DFT results

## ScAg2In4 (space group P4/mmm)
r²SCAN results
remark: metallic, and in good metals electrons carry most of the heat
Wiedemann–Franz estimate of κ_e at T = 300 K: 43 W m⁻¹ K⁻¹
B/G: 2.32
P-wave velocity V_P: 3.79 km/s
shear sound velocity: 1.98 km/s
average acoustic velocity: 2.22 km/s
Debye characteristic temperature: 235 K
minimum lattice thermal conductivity: 0.55 W m⁻¹ K⁻¹

## TaNbSn (space group I4mm)
r²SCAN results
remark: metallic, and in good metals electrons carry most of the heat
Wiedemann–Franz estimate of κ_e at T = 300 K: 36 W m⁻¹ K⁻¹
B/G: 1.92
P-wave velocity V_P: 5.03 km/s
shear sound velocity: 2.79 km/s
average acoustic velocity: 3.10 km/s
Debye characteristic temperature: 346 K
minimum lattice thermal conductivity: 0.83 W m⁻¹ K⁻¹

## V3AlC2 (space group P63/mmc)
r²SCAN results
remark: metallic, and in good metals electrons carry most of the heat
Wiedemann–Franz estimate of κ_e at T = 300 K: 31 W m⁻¹ K⁻¹
B/G: 1.29
P-wave velocity V_P: 9.08 km/s
shear sound velocity: 5.60 km/s
average acoustic velocity: 6.18 km/s
Debye characteristic temperature: 831 K
minimum lattice thermal conductivity: 2.3 W m⁻¹ K⁻¹

## V2SiC (space group P63/mmc)
r²SCAN results
remark: metallic, and in good metals electrons carry most of the heat
Wiedemann–Franz estimate of κ_e at T = 300 K: 33 W m⁻¹ K⁻¹
B/G: 1.67
P-wave velocity V_P: 8.67 km/s
shear sound velocity: 5.01 km/s
average acoustic velocity: 5.56 km/s
Debye characteristic temperature: 740 K
minimum lattice thermal conductivity: 2.1 W m⁻¹ K⁻¹

## ZrNi2P2 (space group P-3m1)
r²SCAN results
remark: metallic, and in good metals electrons carry most of the heat
Wiedemann–Franz estimate of κ_e at T = 300 K: 38 W m⁻¹ K⁻¹
B/G: 2.15
P-wave velocity V_P: 6.61 km/s
shear sound velocity: 3.55 km/s
average acoustic velocity: 3.96 km/s
Debye characteristic temperature: 486 K
minimum lattice thermal conductivity: 1.3 W m⁻¹ K⁻¹

## Nb2PdAl3 (space group P63/mmc)
r²SCAN results
remark: metallic, and in good metals electrons carry most of the heat
Wiedemann–Franz estimate of κ_e at T = 300 K: 43 W m⁻¹ K⁻¹
B/G: 1.56
P-wave velocity V_P: 6.87 km/s
shear sound velocity: 4.04 km/s
average acoustic velocity: 4.48 km/s
Debye characteristic temperature: 533 K
minimum lattice thermal conductivity: 1.3 W m⁻¹ K⁻¹

## SrGaSi (space group P-6m2)
r²SCAN results
remark: metallic, and in good metals electrons carry most of the heat
Wiedemann–Franz estimate of κ_e at T = 300 K: 3.4 W m⁻¹ K⁻¹
B/G: 1.28
P-wave velocity V_P: 5.29 km/s
shear sound velocity: 3.28 km/s
average acoustic velocity: 3.61 km/s
Debye characteristic temperature: 374 K
minimum lattice thermal conductivity: 0.79 W m⁻¹ K⁻¹

## YScZn2Sn2 (space group P63/mmc)
r²SCAN results
remark: metallic, and in good metals electrons carry most of the heat
Wiedemann–Franz estimate of κ_e at T = 300 K: 27 W m⁻¹ K⁻¹
B/G: 1.53
P-wave velocity V_P: 4.56 km/s
shear sound velocity: 2.70 km/s
average acoustic velocity: 2.99 km/s
Debye characteristic temperature: 318 K
minimum lattice thermal conductivity: 0.71 W m⁻¹ K⁻¹

## TaV4W (space group F-43m)
r²SCAN results
remark: metallic, and in good metals electrons carry most of the heat
Wiedemann–Franz estimate of κ_e at T = 300 K: 62 W m⁻¹ K⁻¹
B/G: 2.46
P-wave velocity V_P: 5.75 km/s
shear sound velocity: 2.95 km/s
average acoustic velocity: 3.31 km/s
Debye characteristic temperature: 404 K
minimum lattice thermal conductivity: 1.1 W m⁻¹ K⁻¹

## rutile-type iridium oxide
r²SCAN results
remark: metallic, and in good metals electrons carry most of the heat
Wiedemann–Franz estimate of κ_e at T = 300 K: 85 W m⁻¹ K⁻¹
B/G: 2.76
P-wave velocity V_P: 6.16 km/s
shear sound velocity: 3.05 km/s
average acoustic velocity: 3.42 km/s
Debye characteristic temperature: 463 K
minimum lattice thermal conductivity: 1.4 W m⁻¹ K⁻¹

## SrAu2Ga2 (space group P4/nmm)
r²SCAN results
remark: metallic, and in good metals electrons carry most of the heat
Wiedemann–Franz estimate of κ_e at T = 300 K: 25 W m⁻¹ K⁻¹
B/G: 3.24
P-wave velocity V_P: 3.37 km/s
shear sound velocity: 1.58 km/s
average acoustic velocity: 1.77 km/s
Debye characteristic temperature: 190 K
minimum lattice thermal conductivity: 0.47 W m⁻¹ K⁻¹

## ruthenium (Ru) (space group P63/mmc)
r²SCAN results
remark: metallic, and in good metals electrons carry most of the heat
Wiedemann–Franz estimate of κ_e at T = 300 K: 50 W m⁻¹ K⁻¹
B/G: 1.68
P-wave velocity V_P: 6.98 km/s
shear sound velocity: 4.02 km/s
average acoustic velocity: 4.47 km/s
Debye characteristic temperature: 558 K
minimum lattice thermal conductivity: 1.5 W m⁻¹ K⁻¹
experimental value: Ru (hcp, P63/mmc): longitudinal speed of sound 6530 m/s (293 K), transverse speed of sound 3740 m/s; Ru (hexagonal, P63/mmc): Debye temperature 600 K (approximate)

## LuFe2B2 (space group I4/mmm)
r²SCAN results
remark: metallic, and in good metals electrons carry most of the heat
electronic thermal conductivity at 300 K from the Wiedemann–Franz law (PBEsol): 24 W m⁻¹ K⁻¹
B/G: 1.93
P-wave velocity V_P: 5.94 km/s
shear sound velocity: 3.29 km/s
average acoustic velocity: 3.66 km/s
Debye characteristic temperature: 490 K
minimum lattice thermal conductivity: 1.4 W m⁻¹ K⁻¹

## Zr2Fe3Ge (space group P63/mmc)
r²SCAN results
remark: metallic, and in good metals electrons carry most of the heat
electronic thermal conductivity at 300 K from the Wiedemann–Franz law (PBEsol): 22 W m⁻¹ K⁻¹
B/G: 1.50
P-wave velocity V_P: 5.75 km/s
shear sound velocity: 3.41 km/s
average acoustic velocity: 3.78 km/s
Debye characteristic temperature: 455 K
minimum lattice thermal conductivity: 1.1 W m⁻¹ K⁻¹

## HfReSi (space group P-62m)
r²SCAN results
remark: metallic, and in good metals electrons carry most of the heat
Wiedemann–Franz estimate of κ_e at T = 300 K: 16 W m⁻¹ K⁻¹
B/G: 1.57
P-wave velocity V_P: 5.56 km/s
shear sound velocity: 3.26 km/s
average acoustic velocity: 3.62 km/s
Debye characteristic temperature: 430 K
minimum lattice thermal conductivity: 1.1 W m⁻¹ K⁻¹

## ZrIr2Pt (space group P4/mmm)
r²SCAN results
remark: metallic, and in good metals electrons carry most of the heat
Wiedemann–Franz estimate of κ_e at T = 300 K: 85 W m⁻¹ K⁻¹
B/G: 1.68
P-wave velocity V_P: 5.28 km/s
shear sound velocity: 3.04 km/s
average acoustic velocity: 3.37 km/s
Debye characteristic temperature: 401 K
minimum lattice thermal conductivity: 1.0 W m⁻¹ K⁻¹

## Ti2BN (space group Cmcm)
r²SCAN results
remark: metallic, and in good metals electrons carry most of the heat
Wiedemann–Franz estimate of κ_e at T = 300 K: 26 W m⁻¹ K⁻¹
B/G: 1.47
P-wave velocity V_P: 9.62 km/s
shear sound velocity: 5.75 km/s
average acoustic velocity: 6.36 km/s
Debye characteristic temperature: 876 K
minimum lattice thermal conductivity: 2.5 W m⁻¹ K⁻¹

## Ca2Co2Rh3B4 (space group Fmmm)
r²SCAN results
remark: metallic, and in good metals electrons carry most of the heat
Wiedemann–Franz estimate of κ_e at T = 300 K: 21 W m⁻¹ K⁻¹
B/G: 1.75
P-wave velocity V_P: 6.76 km/s
shear sound velocity: 3.85 km/s
average acoustic velocity: 4.28 km/s
Debye characteristic temperature: 547 K
minimum lattice thermal conductivity: 1.5 W m⁻¹ K⁻¹

## Y2AsS (space group R-3m)
r²SCAN results
remark: metallic, and in good metals electrons carry most of the heat
Wiedemann–Franz estimate of κ_e at T = 300 K: 42 W m⁻¹ K⁻¹
B/G: 1.50
P-wave velocity V_P: 5.68 km/s
shear sound velocity: 3.37 km/s
average acoustic velocity: 3.74 km/s
Debye characteristic temperature: 391 K
minimum lattice thermal conductivity: 0.86 W m⁻¹ K⁻¹

## LaPd2In2 (space group P21/m)
r²SCAN results
remark: metallic, and in good metals electrons carry most of the heat
Wiedemann–Franz estimate of κ_e at T = 300 K: 15 W m⁻¹ K⁻¹
B/G: 6.35
P-wave velocity V_P: 3.60 km/s
shear sound velocity: 1.30 km/s
average acoustic velocity: 1.47 km/s
Debye characteristic temperature: 154 K
minimum lattice thermal conductivity: 0.43 W m⁻¹ K⁻¹

## Sc4MoAl3 (space group I4/mmm)
r²SCAN results
remark: metallic, and in good metals electrons carry most of the heat
Wiedemann–Franz estimate of κ_e at T = 300 K: 22 W m⁻¹ K⁻¹
B/G: 1.63
P-wave velocity V_P: 6.58 km/s
shear sound velocity: 3.82 km/s
average acoustic velocity: 4.24 km/s
Debye characteristic temperature: 473 K
minimum lattice thermal conductivity: 1.1 W m⁻¹ K⁻¹

## FePd3Pt2 (space group Cmmm)
r²SCAN results
remark: metallic, and in good metals electrons carry most of the heat
electronic thermal conductivity at 300 K from the Wiedemann–Franz law (PBEsol): 100 W m⁻¹ K⁻¹
B/G: 2.82
P-wave velocity V_P: 4.66 km/s
shear sound velocity: 2.29 km/s
average acoustic velocity: 2.57 km/s
Debye characteristic temperature: 313 K
minimum lattice thermal conductivity: 0.86 W m⁻¹ K⁻¹

## BaMg2PtSi (space group I4mm)
r²SCAN results
remark: metallic, and in good metals electrons carry most of the heat
Wiedemann–Franz estimate of κ_e at T = 300 K: 35 W m⁻¹ K⁻¹
B/G: 2.18
P-wave velocity V_P: 4.07 km/s
shear sound velocity: 2.17 km/s
average acoustic velocity: 2.43 km/s
Debye characteristic temperature: 253 K
minimum lattice thermal conductivity: 0.57 W m⁻¹ K⁻¹

## Tm2AlSi2 (space group Immm)
r²SCAN results
remark: metallic, and in good metals electrons carry most of the heat
Wiedemann–Franz estimate of κ_e at T = 300 K: 30 W m⁻¹ K⁻¹
B/G: 1.50
P-wave velocity V_P: 5.09 km/s
shear sound velocity: 3.03 km/s
average acoustic velocity: 3.35 km/s
Debye characteristic temperature: 371 K
minimum lattice thermal conductivity: 0.86 W m⁻¹ K⁻¹

## SmPtAs (space group P63/mmc)
r²SCAN results
remark: metallic, and in good metals electrons carry most of the heat
Wiedemann–Franz estimate of κ_e at T = 300 K: 14 W m⁻¹ K⁻¹
B/G: 2.34
P-wave velocity V_P: 4.12 km/s
shear sound velocity: 2.15 km/s
average acoustic velocity: 2.41 km/s
Debye characteristic temperature: 260 K
minimum lattice thermal conductivity: 0.62 W m⁻¹ K⁻¹

## TiW3 (space group Fm-3m)
r²SCAN results
remark: metallic, and in good metals electrons carry most of the heat
Wiedemann–Franz estimate of κ_e at T = 300 K: 97 W m⁻¹ K⁻¹
B/G: 2.94
P-wave velocity V_P: 4.92 km/s
shear sound velocity: 2.38 km/s
average acoustic velocity: 2.68 km/s
Debye characteristic temperature: 318 K
minimum lattice thermal conductivity: 0.86 W m⁻¹ K⁻¹

## ScNiRh2 (space group P4/mmm)
r²SCAN results
remark: metallic, and in good metals electrons carry most of the heat
Wiedemann–Franz estimate of κ_e at T = 300 K: 46 W m⁻¹ K⁻¹
B/G: 2.32
P-wave velocity V_P: 5.60 km/s
shear sound velocity: 2.93 km/s
average acoustic velocity: 3.28 km/s
Debye characteristic temperature: 404 K
minimum lattice thermal conductivity: 1.1 W m⁻¹ K⁻¹

## Zr2Pd2CuAgIn2 (space group P-4m2)
r²SCAN results
remark: metallic, and in good metals electrons carry most of the heat
Wiedemann–Franz estimate of κ_e at T = 300 K: 22 W m⁻¹ K⁻¹
B/G: 3.60
P-wave velocity V_P: 4.49 km/s
shear sound velocity: 2.02 km/s
average acoustic velocity: 2.28 km/s
Debye characteristic temperature: 260 K
minimum lattice thermal conductivity: 0.70 W m⁻¹ K⁻¹

## LaYPS (space group R3m)
r²SCAN results
remark: metallic, and in good metals electrons carry most of the heat
Wiedemann–Franz estimate of κ_e at T = 300 K: 44 W m⁻¹ K⁻¹
B/G: 1.63
P-wave velocity V_P: 5.59 km/s
shear sound velocity: 3.25 km/s
average acoustic velocity: 3.61 km/s
Debye characteristic temperature: 371 K
minimum lattice thermal conductivity: 0.80 W m⁻¹ K⁻¹

## NdMg3 (space group Fm-3m)
r²SCAN results
remark: metallic, and in good metals electrons carry most of the heat
Wiedemann–Franz estimate of κ_e at T = 300 K: 38 W m⁻¹ K⁻¹
B/G: 1.35
P-wave velocity V_P: 4.77 km/s
shear sound velocity: 2.91 km/s
average acoustic velocity: 3.21 km/s
Debye characteristic temperature: 326 K
minimum lattice thermal conductivity: 0.68 W m⁻¹ K⁻¹

## Y2PtZn (space group Amm2)
r²SCAN results
remark: metallic, and in good metals electrons carry most of the heat
Wiedemann–Franz estimate of κ_e at T = 300 K: 18 W m⁻¹ K⁻¹
B/G: 3.65
P-wave velocity V_P: 3.79 km/s
shear sound velocity: 1.70 km/s
average acoustic velocity: 1.91 km/s
Debye characteristic temperature: 201 K
minimum lattice thermal conductivity: 0.50 W m⁻¹ K⁻¹

## WMoRuIr (space group Pmmm)
r²SCAN results
remark: metallic, and in good metals electrons carry most of the heat
Wiedemann–Franz estimate of κ_e at T = 300 K: 67 W m⁻¹ K⁻¹
B/G: 2.03
P-wave velocity V_P: 5.81 km/s
shear sound velocity: 3.17 km/s
average acoustic velocity: 3.53 km/s
Debye characteristic temperature: 429 K
minimum lattice thermal conductivity: 1.1 W m⁻¹ K⁻¹